{"compound": "ZrTa3Ge2", "space_group": "Fmm2, No. 42", "method": "DFT-HSE06", "theoretical bandgap energy [eV]": 0.00}
{"compound": "RbKAu2Se2", "space_group": "Amm2, No. 38", "method": "RS-DDH", "theoretical bandgap energy [eV]": 3.23}
{"compound": "La4PAsSb2", "space_group": "P2/m, No. 10", "system": "uniaxially strained by -1% along [001]", "method": "DFT-HSE06", "theoretical bandgap energy [eV]": 0.00}
{"compound": "Sc3Co2Ga", "space_group": "P4/mmm, No. 123", "system": "uniaxially strained by -1.2% along [001]", "method": "optB86b-vdW", "theoretical bandgap energy [eV]": 0.00}
{"compound": "Al4PAsSb2", "space_group": "Cm, No. 8", "method": "TM", "theoretical bandgap energy [eV]": 0.61}
{"compound": "TaRu3Si2", "space_group": "P4/mmm, No. 123", "method": "HSEsol", "theoretical bandgap energy [eV]": 0.00}
{"compound": "Ag2AlAsS4", "space_group": "P1, No. 1", "method": "DFT (LDA)", "theoretical bandgap energy [eV]": 1.11}
{"compound": "Ga2In2AlN5", "space_group": "R-3m, No. 166", "system": "constrained to the Sc2In2AlN5 lattice", "method": "DD-PBE0", "theoretical bandgap energy [eV]": 1.48}
{"compound": "SnGeSe2", "space_group": "Cm", "method": "vdW-DF-cx", "theoretical bandgap energy [eV]": 0.19}
{"compound": "Ca2TaNO3", "space_group": "Cmcm", "system": "on the lattice of Sr2TaNO3", "method": "DFT-HSE06", "theoretical bandgap energy [eV]": 1.93}
{"compound": "InAlB2As4", "space_group": "Pmm2, No. 25", "system": "constrained to the InAlB2P4 lattice", "method": "evGW@r2SCAN", "theoretical bandgap energy [eV]": 0.64}
{"compound": "Zr2AuCu", "space_group": "Cmmm, No. 65", "method": "DFT-HSE06", "theoretical bandgap energy [eV]": 0.00}
{"compound": "Tl3In2Cl2Br3", "space_group": "Cm, No. 8", "system": "(001) plane strained biaxially by +2.4%", "method": "DFT-HSE06", "theoretical bandgap energy [eV]": 2.55}
{"compound": "K2NaZnF6", "space_group": "Fm-3m, No. 225", "method": "DFT-HSE06", "theoretical bandgap energy [eV]": 0.00}
{"compound": "TiS2", "space_group": "Pca2_1, No. 29", "system": "constrained to the HfS2 lattice", "method": "DFT-r2SCAN", "theoretical bandgap energy [eV]": 0.60, "experimental value": "unstrained TiS2 (1T, P-3m1): band gap = 0.17 eV"}
{"compound": "beta-SrGeP2O8", "system": "uniaxially strained by -1% along [010]", "method": "DFT-HSE06", "theoretical bandgap energy [eV]": 6.54}
{"compound": "Mg2Hg2ZnS5", "space_group": "R3m, No. 160", "system": "(11-20) plane strained biaxially by -2.25%", "method": "DFT-HSE06", "theoretical bandgap energy [eV]": 1.49}
{"compound": "Al3P2Sb", "space_group": "P3m1, No. 156", "method": "DFT (LDA)", "theoretical bandgap energy [eV]": 0.23}
{"compound": "Mg2CuGaSe4", "space_group": "I-42m, No. 121", "system": "+2.4% strain along [110], no Poisson relaxation", "method": "rSCAN", "theoretical bandgap energy [eV]": 1.30}
{"compound": "Y2HfZn3", "space_group": "C2/m, No. 12", "method": "DFT-PBEsol", "theoretical bandgap energy [eV]": 0.00}
{"compound": "InC3O6H3", "space_group": "R3m, No. 160", "method": "DD-RSH-CAM", "theoretical bandgap energy [eV]": 6.43}
{"compound": "ZrAgGa", "space_group": "F-43m, No. 216", "method": "DFT-HSE06", "theoretical bandgap energy [eV]": 0.26}
{"compound": "Ta3NbW2Ag2", "space_group": "Pmm2, No. 25", "method": "HISS+SOC", "theoretical bandgap energy [eV]": 0.00}
{"compound": "AlTlP2", "space_group": "I-42d, No. 122", "method": "HSE03", "theoretical bandgap energy [eV]": 1.55}
{"compound": "Ti2CCl2", "space_group": "P-3m1, No. 164", "method": "HISS", "theoretical bandgap energy [eV]": 0.00}
{"compound": "KNaNb2O6", "space_group": "Pm, No. 6", "method": "TPSSh", "theoretical bandgap energy [eV]": 2.90}
{"compound": "TiC", "space_group": "P-6m2, No. 187", "system": "constrained to the TiN lattice", "method": "DFT-HSE06", "theoretical bandgap energy [eV]": 0.00}
{"compound": "AgAuAl2", "space_group": "P4mm, No. 99", "method": "DFT-HSE06", "theoretical bandgap energy [eV]": 0.00}
{"compound": "LaAuGa6", "space_group": "P4/mmm, No. 123", "system": "under 5 GPa", "method": "HSE12s", "theoretical bandgap energy [eV]": 0.00}
{"compound": "Rb2AgRhF6", "space_group": "Fm-3m", "system": "on the lattice of Cs2AgRhF6", "method": "MN15-L", "theoretical bandgap energy [eV]": 2.29}
{"compound": "SrAlO3", "space_group": "Pm-3m, No. 221", "method": "WC", "theoretical bandgap energy [eV]": 0.00}
{"compound": "chalcopyrite AgAlSe2", "space_group": "I-42d, No. 122", "system": "uniaxially strained by +2% along [100]", "method": "DD-RSH-CAM", "theoretical bandgap energy [eV]": 2.81, "experimental value": "unstrained AgAlSe2 (chalcopyrite, I-42d): band gap = 2.55 eV"}